rev-vdW-DF2//r2SCAN+rVV10 gives the reaction SiH3(NSi2H6) → SiH2(NSi2H6)* + H* at a full inhibitor layer of (dimethylamino)trimethylsilane (bound by SiMe3(NMe2) → SiC5H14N* + ½ H2; 2.0 per nm²) on pristine W(110) (lateral cell area: 1.48 nm²) (remark: not checked against measurements; the inhibitors move aside, over an unknown barrier) a transition-state energy (relative to the separated reactants) of -2.43 eV, an activation barrier (from the adsorbed state) of 0.01 eV, a shift of the transition-state energy by the inhibitor (inhibited less uninhibited surface, each at its best site) of 3.56 eV and a reaction energy (from the separated reactants to the adsorbed products) of -2.76 eV.
ωB97M-V/C-PCM//B3LYP-D4 predicts that the cleavage of the Si–Si bond in the Si cluster model SiH₂(OH)-Si(SiH₃)₃ by aqueous OH⁻ (3 additional explicit water molecules, 1 M etchant, associative mechanism) (remark: this method missed its lab check; the change with temperature is unreliable) has a log10 of the Eyring rate per bond in s⁻¹ (80 °C, 1 mol/L of etchant) of 4.5.
DFT (r2SCAN) predicts that an O atom (bonded to 3 In and 1 Zn; 2.67 Å from the defect) at an O vacancy holding two H (charge 0; as two H on metals; the missing O was bonded to 3 In and 1 Zn; nearest metals In at 1.9 Å, In at 2.5 Å, In at 2.5 Å, Zn at 2.6 Å and In at 3.6 Å) in amorphous In-Ga-Zn oxide (In:Ga:Zn = 5:1:3) (remark: not checked against measurements; a learned potential made the glass; with the core hole its sign may differ) has an initial-state O 1s binding-energy shift (relative to its element's mean in the defect-free film) of 0.15 eV and an initial-state O 1s binding-energy shift (relative to the same atom without the defect) of 0.04 eV.
LAK on r2SCAN geometries gives ZnO (space group P63mc) doped with 1.2×10²¹ cm⁻³ Ti (2.78% of the Zn sublattice) (periodically doped with neutral impurities, r2SCAN cell parameters from before doping, excluding SOC) (remark: not checked against measurements) a Fermi level above the conduction band edge of 1.571 eV.
HSE06 + a hydrogenic model with r2SCAN's band mass predicts that a Hf_As center in α-As₂Te₃ [C2/m, No. 12] (Wyckoff position 4i, 6-fold coordinated by Te, average bond length 2.87 Å) (remark: spin-orbit coupling matters here, and is left out; less sure for a partly filled d or f shell; this method missed its lab check) has a transition level above valence band (+1/0) of 0.76 eV and a transition level below conduction band (+1/0) of 0.00 eV.
r2SCAN+rVV10 predicts that the reaction Si-O + NH3 → Si-NH2 + H-O of one molecule with one Si-O bond in Si₃₂C₁₆O₄₈H₃₂ supercell representing OSG (SiCOH) with one CH₂ bridge per three oxygen bridges (at a typical Si–O–Si linkage of 136°, breaking bond 1.62 Å, target Si bonded to 4 O, leaving O to 2 Si) (remark: not checked against measurements; the glass is a bond-switching model) has an energy of the molecule beside the bond before it reacts (relative to the free gas and the empty glass) of -0.18 eV.
rev-vdW-DF2 gives solid Ni(C7H14NS2)2 (C7H14NS2 has SMILES CCCN(CCC)C(=S)[S-]) (molecular crystal in P-1 with Z = 2 in the primitive cell, ordered approximant of a disordered structure) a mean Ni-S bond length of 2.201 Å, a shortest intermolecular S-H contact of 2.73 Å, a shortest intermolecular C-H contact of 2.81 Å, a shortest intermolecular H-H contact of 2.24 Å and a shortest intermolecular Ni-C contact of 3.87 Å.
r2SCAN+rVV10 gives free-standing 2H-MoSe₂ monolayer with an H interstitial inside the layer a most stable charge with Fermi level in mid gap of 1 e.
transition-state theory on rev-vdW-DF2//r2SCAN+rVV10 (no better than guessing on published processes) gives the initial uptake of (1,3-cyclohexadiene)(p-cymene)ruthenium with no inhibitor on bare Ru(0001) vs. a-SiO₂ (4.1 OH/nm²) (partial pressure of the precursor: 10 Pa) (remark: this method missed its lab check on sticking probabilities; first steps on ideal surfaces, not a film's selectivity; one patch of a glass that a learned potential made; the limits are for a further step that takes 1 s or no time; the slab has a lower form; this approach missed its lab check on selectivity; uptake on Ru(0001) may be too high; uptake on SiO2 may be too low) a lower limit of log10 of the uptake rate on Ru(0001) over that on SiO2 (150 °C) of 3.1, a lower limit of log10 of the uptake rate on Ru(0001) over that on SiO2 (250 °C) of 3.9, a lower limit of log10 of the uptake rate on Ru(0001) over that on SiO2 (350 °C) of 4.4, a upper limit of log10 of the uptake rate on Ru(0001) over that on SiO2 (150 °C) of 9.8, a upper limit of log10 of the uptake rate on Ru(0001) over that on SiO2 (250 °C) of 11.8 and a upper limit of log10 of the uptake rate on Ru(0001) over that on SiO2 (350 °C) of 12.4.
DFT (r2SCAN) gives As migration by the vacancy mechanism in C54 TiSi2 [Fddd] (path: the lowest for long-range travel along one line, on Si's site, paired with a vacancy of Si) (remark: a rival form or path lies close; not checked against measurements) a migration volume (positive if pressure raises the barrier) of 4.0 Å³, a slope of the migration barrier with tensile biaxial strain in the (001) plane of -68 meV/% and a slope of the migration barrier with tensile strain under uniaxial stress along [100] of -29 meV/%.
DFT (r2SCAN) gives an O atom (bonded to 3 In at 2.06 to 2.13 Å) in InGaZnO₄ quenched into the amorphous state at 270 K ps⁻¹ (quenched structure 2, no defects) (remark: such values missed their lab check; a learned potential made the glass) a quadrupole coupling C_Q of ¹⁷O of 3.54 MHz and a field-gradient asymmetry η of 0.47.
scalar-relativistic r2SCAN predicts that a single gas-phase pair of neutral O and K atoms (Φ = V/VC, with VC the bare-nucleus Coulomb repulsion, lowest electronic state found) (remark: not checked against measurements) has a screening function (0.35 Å apart) of 0.159, a screening function (0.4 Å apart) of 0.133, a screening function (0.45 Å apart) of 0.112, a screening function (0.5 Å apart) of 0.0953, a screening function (0.6 Å apart) of 0.0650 and a screening function (0.7 Å apart) of 0.0422.
DFT (r2SCAN) gives a Fe_Ge center in zinc-blende GeSi (modeled as ordered, net defect charge -1 e, total spin 1/2) (remark: rough, as its electronic state depends on the k-points) a distance from Fe to Si (the 3 nearest Si) of 2.24 Å, a stretching force constant between Fe and Si (the 3 nearest Si) of 8.2 eV/Å², a distance from Fe to Si (the 4th nearest Si) of 2.27 Å and a stretching force constant between Fe and Si (the 4th nearest Si) of 8.3 eV/Å².
DFT (r2SCAN) predicts that P_Si at the (101) twin boundary of MnP-type NiSi (one segregated atom for every 1.01 nm² of boundary) (remark: not checked against measurements) has a segregation energy from a substitutional site in bulk NiSi (negative if bound) (most stable site) of -0.20 eV.
ωB97M-V//r2SCAN+rVV10 gives bis(cyclopentadienyl)ruthenium adsorbed on H/Si(100)-(2×1) at one H per dimer atom (lateral cell area: 1.18 nm²) (remark: not checked against measurements) a molecular adsorption energy (negative if bound) of -0.67 eV.
r2SCAN+rVV10 predicts that a free-standing (100) film of 2 cation layers cut from antipolar orthorhombic (Pbca) ZrO2 (indexed on a 10.1 × 5.3 × 5.1 Å cell, bare) (remark: not checked against measurements) has a mean bond length of O bound to 2 cations (at the surface) of 1.97 Å, a mean Bader charge of O bound to 2 cations (at the surface) of -1.21 e, a mean bond length of O bound to 4 cations (at the surface) of 2.20 Å and a mean Bader charge of O bound to 4 cations (at the surface) of -1.35 e.
RPBE//r2SCAN+rVV10 predicts that the reaction GaI2* + F* → Ga vacancy + GaFI2(g) at a top Ga atom (originally bonded to 3 F and 2 O) on (010) surface of fluorinated β-Ga₂O₃, 11.6 F atoms/nm² (lateral cell area of 1.37 nm²) (remark: not checked against measurements; a state may be metastable; the surface is metastable, as it has a lower form) has a desorption energy of the etch product of 0.86 eV.
rev-vdW-DF2 gives the reaction CCHCCO* → CCHC* + CO* on Ru(10-15) (remark: this method missed its lab check) an activation barrier from the adsorbed reactant of 0.40 eV.
HSE06 on r2SCAN geometries gives an O atom (bonded to 2 Ga and 1 Zn; 3.79 Å from the defect) at interstitial H (charge -1; as H on metal; nearest metals Zn at 1.6 Å, In at 2.0 Å, In at 3.3 Å, Ga at 3.4 Å and In at 3.6 Å) in amorphous In-Ga-Zn-O (In:Ga:Zn = 2:2:1) (remark: such values missed their lab check; a learned potential made the glass; usually not the lowest form at this charge; includes a lasting rearrangement of the glass) a quadrupole coupling C_Q of ¹⁷O of 5.44 MHz.
optB88-vdW//rev-vdW-DF2 predicts that Al(CH₃)Cl₂_ads → Al(CH₃)Cl_ads + Cl_ads on aluminum-terminated theta-phase CuAl₂(001) (remark: this method puts whole depositions too far uphill) has a reaction energy (each species adsorbed separately) of 0.06 eV.
ωB97M-V//r2SCAN+rVV10 predicts that the reaction O-H* + Hf(NEtMe)4 → O-Hf(NEtMe)3* + HNEtMe (with further changes of bonds; Hf(NEtMe)4 = tetrakis(ethylmethylamido)hafnium) on amorphous SiO2 with 4.1 OH per nm² (1.45 nm² cell) (remark: not checked against measurements; one patch of a glass that a learned potential made; other bonds change too; the slab has a lower form) has a reaction energy (from the separated reactants to the adsorbed products) of -3.53 eV, a reaction energy (from the separated reactants to the separated products) of -2.01 eV and a desorption energy of the gaseous product of 1.51 eV.
r2SCAN+rVV10 gives a freestanding HfO₂ membrane with (011) faces and 8 cation layers, derived from the polar oIII polymorph (Pca2_1) (polar axis [001], HCl-covered surfaces (3 HCl/37 Å² each)) (remark: not checked against measurements) an energy of the crystal that it was cut from relative to the bulk monoclinic (P21/c) phase of 44.8 meV per cation.
rev-vdW-DF2 gives a bilayer of WSSe (S-W-Se from the bottom) on MoSSe (S-Mo-Se from the bottom) in AbA BaB stacking (sites lettered from the bottom, anions in capitals, strained to a common lattice) (remark: not checked against measurements; sensitive to the choice of valence shells) an interlayer spacing between the facing atomic planes of 3.116 Å.
r2SCAN+rVV10 gives a surface Ir atom (bonded to 9 Ir, and to Cl of the adsorbate; 0.1 Å above the adsorbate-free surface's top heavy atom; one of 2 alike) beside intact adsorbed MoCl5 on bare Ir(111) surface (coverage 0.98 × 10¹⁴ cm⁻²) (remark: may be in another magnetic state) a shortest bond length Ir-Ir of 2.69 Å, a longest bond length Ir-Ir of 2.78 Å and a bond length Ir-Cl (to the adsorbate) of 2.39 Å.
PBEsol + Kubo-Greenwood gives randomly placed interstitial O atoms in Ta [Im-3m] (12.0 per 100 lattice sites, atoms at rest, averaged over directions) (remark: not checked against measurements) a residual resistivity of 64.4 μΩ cm and a residual resistivity per defect concentration of 5.4 μΩ cm per % of sites.
optB88-vdW//rev-vdW-DF2 gives the reaction Co(CH3CH(CH2)CH3)Cl* → CoCl* + CH3CH(CH2)CH3* on Al/Co-terminated CoAl(110) (remark: the same calculation in rev-vdW-DF2 missed its lab check; the program warned about an electronic state) an activation barrier from the adsorbed reactant of 0.18 eV.
RPBE//rev-vdW-DF2 predicts that the reaction cyclo[CCCHCHCH]* → CCHCHCHC* on Si-terminated ZrSi2(021) (axes c < a < b) (remark: the saddle has no imaginary mode on a rigid slab) has an activation barrier from the adsorbed reactant of 1.13 eV.
CCSD(T)//ωB97X-D3(BJ) predicts that MoO₂Br₂ + HCHO → Mo(HCOO)(OH)Br₂ (addition, gas phase) (remark: not checked against measurements) has a reaction enthalpy at 298 K of -9.6 kJ/mol.
ωB97M-V/SMD//B3LYP-D4 gives hydrolytic cleavage of the molybdenum–oxygen bond of the MoO₃ model compound MoO₂(OH)-OMoO₂OH by H2O in an aqueous medium (hydrolytic cleavage in neat water with 3 additional explicit waters) (remark: this method missed its lab check; includes the metal's uptake of water; the metal may hold too few waters; forms with a further bridge, which can be much lower, were left out) a Gibbs energy of the reactant complex relative to the separated reactants (25 °C) of 11.7 kJ/mol and a Gibbs energy of the product complex relative to the separated reactants (25 °C) of 25.4 kJ/mol.
r2SCAN+rVV10 predicts that wurtzite AlN with Mg on 12.5% of the cation sites and Ti on 12.5% of the cation sites (stress-free, one quasi-random Al36Mg6Ti6N48 cell, uniform polarization reversal through the layered hexagonal structure) (remark: not checked against measurements) has a switching barrier of 110.0 meV per formula unit, an energy of the reversed state relative to the start, with the dopants left in place of -3.4 meV per formula unit and a spontaneous polarization (half the charge switched along c) of 126.2 μC/cm².
DFT (r2SCAN) gives an O atom (bonded to 1 Ga and 2 Zn; 3.55 Å from the defect) at an O vacancy (charge +2; the missing O was bonded to 1 Ga and 2 Zn; nearest metals Ga at 1.8 Å, Zn at 2.6 Å, Zn at 3.0 Å, Zn at 3.3 Å and Zn at 3.5 Å) in amorphous In-Ga-Zn-O (In:Ga:Zn = 1:3:6) (remark: such values missed their lab check; a learned potential made the glass; includes a lasting rearrangement of the glass) a quadrupole coupling C_Q of ¹⁷O of 4.78 MHz and a field-gradient asymmetry η of 0.54.
ωB97X-D3(BJ) gives gaseous BH(PH3) (name: hydrido(phosphine)boron) a Hirshfeld charge on the B atom of -0.18 e, a Hirshfeld charge on the lone H on the central B of -0.06 e, a Hirshfeld charge on the phosphine ligand of 0.24 e, a Hirshfeld spin population on the B atom of 1.31, a Hirshfeld spin population on the lone H on the central B of 0.08 and a Hirshfeld spin population on the phosphine ligand of 0.61.